[LAK on r2SCAN geometries] a-InGaZnO (In:Ga:Zn = 5:1:6), O atom (bonded to 2 In and 2 Zn; 2.86 Å from the defect) at interstitial H (charge -1; as a hydroxyl; nearest metals In at 2.2 Å, Zn at 2.4 Å, Zn at 2.5 Å, In at 2.5 Å and In at 2.9 Å) (remark: such values missed their lab check; a learned potential made the glass; metals trap two of the electrons, and in HSE06 such forms are almost never as stable as charge +1; includes a lasting rearrangement of the glass): ¹⁷O quadrupolar coupling constant C_Q = 4.24 MHz
[LAK on r2SCAN geometries] a-InGaZnO (In:Ga:Zn = 2:2:1), O atom (bonded to 1 In, 1 Ga and 1 Zn; 3.97 Å from the defect) at interstitial H (charge -1; as H on metal; nearest metals In at 2.0 Å, Ga at 2.1 Å, In at 2.2 Å, Ga at 2.6 Å and Ga at 3.0 Å) (remark: such values missed their lab check; a learned potential made the glass; usually not the lowest form at this charge): ¹⁷O quadrupolar coupling constant C_Q = 4.48 MHz
[r2SCAN] a-InGaZnO (In:Ga:Zn = 2:1:1), O atom (of a hydroxyl; neighbours Zn at 2.02 Å (which has 4 O), Zn at 2.09 Å (5 O), In at 2.17 Å (6 O); H at 0.996 Å; 1.0 Å from the defect) at interstitial H (charge +1; as a hydroxyl; nearest metals Zn at 2.4 Å, In at 2.6 Å, Zn at 2.6 Å, Ga at 2.7 Å and In at 2.8 Å) (remark: such values missed their lab check; a learned potential made the glass; includes a lasting rearrangement of the glass): ¹⁷O quadrupolar coupling constant C_Q = -3.68 MHz, η_Q = 0.43
[r2SCAN] a-InGaZnO (In:Ga:Zn = 5:1:3), O atom (bonded to 2 In and 1 Ga at 1.82 to 2.13 Å), defect-free, quenched sample 4 (remark: such values missed their lab check; a learned potential made the glass): ¹⁷O quadrupolar coupling constant C_Q = 5.49 MHz, η_Q = 0.48
[r2SCAN] a-InGaZnO (In:Ga:Zn = 2:3:1), O atom (bonded to 1 In and 2 Ga; 3.58 Å from the defect) at interstitial H (charge +1; as a hydroxyl; nearest metals Ga at 2.4 Å, Ga at 2.5 Å, Ga at 2.8 Å, Ga at 2.8 Å and In at 3.2 Å) (remark: such values missed their lab check; a learned potential made the glass): ¹⁷O quadrupolar coupling constant C_Q = 6.37 MHz, η_Q = 0.25
[r2SCAN] amorphous In-Ga-Zn oxide (In:Ga:Zn = 1:3:6), O atom (bonded to 1 In, 1 Ga and 2 Zn; 3.11 Å from the defect) at an O vacancy (charge 0; the missing O was bonded to 2 Ga and 1 Zn; nearest metals Ga at 1.3 Å, Ga at 1.3 Å, Zn at 3.0 Å, Zn at 3.0 Å and Zn at 3.5 Å) (remark: such values missed their lab check; a learned potential made the glass; includes a lasting rearrangement of the glass): ¹⁷O quadrupolar coupling constant C_Q = -2.69 MHz, η_Q = 0.53
[LAK on r2SCAN geometries] amorphous InGaZnO4 of low density (4.75 g/cm³), O atom (bonded to 1 In, 1 Ga and 2 Zn; 3.51 Å from the defect) at interstitial H (charge -1; as a hydroxyl; nearest metals Zn at 2.4 Å, Zn at 2.4 Å, Zn at 2.5 Å, Zn at 2.5 Å and Ga at 2.6 Å) (remark: such values missed their lab check; a learned potential made the glass; it may ionize in a larger cell; metals trap two of the electrons, and in HSE06 such forms are almost never as stable as charge +1; the sign means little, as η is near 1): ¹⁷O quadrupolar coupling constant C_Q = 3.11 MHz
[r2SCAN] a-InGaZnO (In:Ga:Zn = 2:1:2), O atom (bonded to 2 In and 2 Ga; 3.21 Å from the defect) at interstitial H (charge +1; as a hydroxyl; nearest metals In at 2.5 Å, Zn at 2.7 Å, In at 2.8 Å, Ga at 2.9 Å and In at 3.1 Å) (remark: such values missed their lab check; a learned potential made the glass): ¹⁷O quadrupolar coupling constant C_Q = 4.45 MHz, η_Q = 0.27
[HSE06 on r2SCAN geometries] amorphous ternary oxide containing gallium and zinc in a mole ratio of 1 to 1, O atom (bonded to 4 Zn at 1.90 to 2.01 Å), defect-free, quenched sample 1 (remark: such values missed their lab check; a learned potential made the glass): ¹⁷O quadrupolar coupling constant C_Q = -1.45 MHz
[HSE06 on r2SCAN geometries] amorphous ternary oxide containing gallium and zinc in a mole ratio of 5 to 1, O atom (neighbours Ga at 1.83 Å (which has 5 O), Ga at 1.90 Å (4 O), Zn at 1.99 Å (4 O); 1.79 Å from the defect) at an O vacancy holding one H (charge -1; as H on metal; the missing O was bonded to 2 Ga and 2 Zn; nearest metals Ga at 1.4 Å, Ga at 1.7 Å, Ga at 2.1 Å, Ga at 3.0 Å and Ga at 3.6 Å) (remark: such values missed their lab check; a learned potential made the glass; metals trap two of the electrons, and in HSE06 such forms are almost never as stable as charge +1): ¹⁷O quadrupolar coupling constant C_Q = 4.93 MHz, η_Q = 0.36
[r2SCAN] a-InGaZnO (In:Ga:Zn = 4:1:1), O atom (bonded to 3 In; 3.24 Å from the defect) at an O vacancy holding two H (charge 0; as two H on metals; the missing O was bonded to 4 In; nearest metals In at 2.2 Å, In at 2.2 Å, In at 2.2 Å, In at 2.3 Å and In at 3.7 Å) (remark: such values missed their lab check; a learned potential made the glass; includes a lasting rearrangement of the glass): ¹⁷O quadrupolar coupling constant C_Q = 5.99 MHz, η_Q = 0.27
[HSE06 on r2SCAN geometries] a-InGaZnO (In:Ga:Zn = 10:1:1), O atom (bonded to 3 In and 1 Ga; 3.83 Å from the defect) at interstitial H (charge -1; as a hydroxyl; nearest metals In at 2.5 Å, In at 2.6 Å, In at 2.8 Å, In at 2.8 Å and Zn at 3.4 Å) (remark: such values missed their lab check; a learned potential made the glass; it may ionize in a larger cell; metals trap two of the electrons, and in HSE06 such forms are almost never as stable as charge +1): ¹⁷O quadrupolar coupling constant C_Q = 2.51 MHz
[LAK on r2SCAN geometries] amorphous ternary oxide containing indium and gallium in a mole ratio of 2 to 1, O atom (bonded to 4 In; 3.41 Å from the defect) at an O vacancy (charge 0; the missing O was bonded to 2 In and 1 Ga; nearest metals In at 1.5 Å, In at 1.8 Å, Ga at 1.9 Å, Ga at 3.5 Å and In at 3.6 Å) (remark: such values missed their lab check; a learned potential made the glass): ¹⁷O quadrupolar coupling constant C_Q = 2.09 MHz
[r2SCAN] amorphous In-Ga oxide (In:Ga = 3:1), O atom (bonded to 1 In and 2 Ga; 3.45 Å from the defect) at an O vacancy (charge 0; the missing O was bonded to 1 In and 2 Ga; nearest metals Ga at 1.6 Å, Ga at 1.9 Å, In at 2.0 Å, Ga at 3.2 Å and In at 3.2 Å) (remark: such values missed their lab check; a learned potential made the glass): ¹⁷O quadrupolar coupling constant C_Q = 6.08 MHz, η_Q = 0.16
[LAK on r2SCAN geometries] a-InGaZnO (In:Ga:Zn = 1:1:4), O atom (bonded to 4 Zn at 1.92 to 1.99 Å), defect-free, quenched sample 2 (remark: such values missed their lab check; a learned potential made the glass): ¹⁷O quadrupolar coupling constant C_Q = -0.56 MHz
[LAK on r2SCAN geometries] a-InGaZnO (In:Ga:Zn = 1:1:2), O atom (bonded to 2 In and 2 Zn at 2.00 to 2.26 Å), defect-free, quenched sample 4 (remark: such values missed their lab check; a learned potential made the glass): ¹⁷O quadrupolar coupling constant C_Q = 3.93 MHz
[HSE06 on r2SCAN geometries] amorphous ternary oxide containing indium and zinc in a mole ratio of 1 to 3, O atom (bonded to 2 In and 2 Zn; 3.03 Å from the defect) at an O vacancy holding two H (charge +2; as one H on metal and a hydroxyl; the missing O was bonded to 1 In and 3 Zn; nearest metals Zn at 1.9 Å, Zn at 1.9 Å, In at 2.4 Å, Zn at 2.5 Å and Zn at 3.0 Å) (remark: such values missed their lab check; a learned potential made the glass): ¹⁷O quadrupolar coupling constant C_Q = -1.84 MHz
[HSE06 on r2SCAN geometries] a-InGaZnO (In:Ga:Zn = 1:3:2), O atom (bonded to 2 In and 2 Ga; 3.89 Å from the defect) at an O vacancy (charge 0; the missing O was bonded to 2 In, 1 Ga and 1 Zn; nearest metals In at 1.8 Å, In at 1.9 Å, Ga at 2.2 Å, Zn at 2.5 Å and Ga at 3.6 Å) (remark: such values missed their lab check; a learned potential made the glass): ¹⁷O quadrupolar coupling constant C_Q = 2.00 MHz
[LAK on r2SCAN geometries] amorphous In-Ga-Zn oxide (In:Ga:Zn = 1:2:1), O atom (bonded to 2 In and 2 Ga; 3.74 Å from the defect) at an O vacancy holding one H (charge +1; as H on metal; the missing O was bonded to 1 In, 1 Ga and 1 Zn; nearest metals Ga at 1.7 Å, Zn at 1.9 Å, In at 2.9 Å, Zn at 3.5 Å and Ga at 3.5 Å) (remark: such values missed their lab check; a learned potential made the glass; includes a lasting rearrangement of the glass): ¹⁷O quadrupolar coupling constant C_Q = 2.18 MHz
[r2SCAN with semicore states] amorphous ternary oxide containing indium and zinc in a mole ratio of 1 to 2, O atom (bonded to 2 In and 2 Zn at 1.99 to 2.23 Å) (the lower in coupling of 2 such), defect-free, quenched sample 1 (remark: such values missed their lab check; a learned potential made the glass): ¹⁷O quadrupolar coupling constant C_Q = -1.94 MHz
[r2SCAN with semicore states] a-InGaZnO (In:Ga:Zn = 2:1:3), O atom (bonded to 1 In and 3 Zn at 1.99 to 2.16 Å), defect-free, quenched sample 1 (remark: such values missed their lab check; a learned potential made the glass): ¹⁷O quadrupolar coupling constant C_Q = -2.59 MHz
[HSE06 on r2SCAN geometries] amorphous In-Ga-Zn oxide (In:Ga:Zn = 3:1:1), O atom (bonded to 4 In; 2.93 Å from the defect) at interstitial H (charge -1; as a hydroxyl; nearest metals In at 2.7 Å, In at 2.8 Å, In at 2.9 Å, In at 3.0 Å and Zn at 3.1 Å) (remark: such values missed their lab check; a learned potential made the glass; metals trap two of the electrons, and in HSE06 such forms are almost never as stable as charge +1; includes a lasting rearrangement of the glass): ¹⁷O quadrupolar coupling constant C_Q = 2.68 MHz
[r2SCAN with semicore states] amorphous ternary oxide containing indium and zinc in a mole ratio of 1 to 1, O atom (bonded to 2 In and 2 Zn at 1.97 to 2.19 Å), defect-free, quenched sample 1 (remark: such values missed their lab check; a learned potential made the glass): ¹⁷O quadrupolar coupling constant C_Q = -1.14 MHz
[r2SCAN with semicore states] amorphous Ga-Zn oxide (Ga:Zn = 2:1), O atom (bonded to 2 Ga and 1 Zn at 1.84 to 1.95 Å), defect-free, quenched sample 2 (remark: such values missed their lab check; a learned potential made the glass): ¹⁷O quadrupolar coupling constant C_Q = 4.47 MHz
[r2SCAN] amorphous Ga-Zn oxide (Ga:Zn = 1:2), O atom (bonded to 1 Ga and 2 Zn at 1.84 to 1.94 Å), defect-free, quenched sample 2 (remark: such values missed their lab check; a learned potential made the glass): ¹⁷O quadrupolar coupling constant C_Q = 5.92 MHz, η_Q = 0.65
[r2SCAN with semicore states] amorphous-phase Ga2O3, O atom (bonded to 3 Ga at 1.86 to 2.02 Å), defect-free, quenched sample 4 (remark: such values missed their lab check; a learned potential made the glass): ¹⁷O quadrupolar coupling constant C_Q = 5.87 MHz
[LAK on r2SCAN geometries] amorphous ternary oxide containing indium and gallium in a mole ratio of 1 to 2, O atom (bonded to 1 In and 3 Ga; to 3 Ga without the defect; 3.36 Å from the defect) at an O vacancy (charge 0; the missing O was bonded to 1 In and 3 Ga; nearest metals In at 1.8 Å, Ga at 1.9 Å, Ga at 2.3 Å, Ga at 2.3 Å and Ga at 3.2 Å) (remark: such values missed their lab check; a learned potential made the glass): ¹⁷O quadrupolar coupling constant C_Q = 2.23 MHz
[r2SCAN] amorphous-phase In2O3, O atom (bonded to 4 In at 2.12 to 2.30 Å), defect-free, quenched sample 3 (remark: such values missed their lab check; a learned potential made the glass): ¹⁷O quadrupolar coupling constant C_Q = -1.76 MHz, η_Q = 0.89
[LAK on r2SCAN geometries] amorphous In-Ga oxide (In:Ga = 1:1), O atom (bonded to 1 In and 2 Ga; 2.90 Å from the defect) at an O vacancy (charge 0; the missing O was bonded to 2 In and 1 Ga; nearest metals Ga at 1.7 Å, In at 1.9 Å, In at 2.0 Å, Ga at 3.7 Å and In at 3.7 Å) (remark: such values missed their lab check; a learned potential made the glass; the structure isn't a minimum in HSE06): ¹⁷O quadrupolar coupling constant C_Q = 5.36 MHz
[LAK on r2SCAN geometries] a-InGaZnO (In:Ga:Zn = 3:1:2), O atom (bonded to 2 In and 2 Ga; to 2 In and 1 Ga without the defect; 2.67 Å from the defect) at interstitial H (charge -1; as a hydroxyl; nearest metals Ga at 2.4 Å, In at 2.6 Å, Zn at 2.7 Å, In at 2.7 Å and In at 2.9 Å) (remark: such values missed their lab check; a learned potential made the glass; metals trap two of the electrons, and in HSE06 such forms are almost never as stable as charge +1; includes a lasting rearrangement of the glass; the sign means little, as η is near 1): ¹⁷O quadrupolar coupling constant C_Q = 2.96 MHz